First-principles data

Formula & Case & Functional & Remark & Closest In–S contact around 4-coordinate In [Å] & Maximum In-S distance for In with 4 neighbors [Å] & Closest In–S contact around 6-coordinate In [Å] & Maximum In-S distance for In with 6 neighbors [Å] \\
\hline
In$_{2}$S$_{3}$ monolayer (α-In$_{2}$Se$_{3}$ prototype) & at +1% biaxial strain, uniform polarization reversal at fixed lattice, at the transition state & r2SCAN+rVV10 & not checked against measurements & 2.41 & 2.54 & 2.52 & 3.00 \\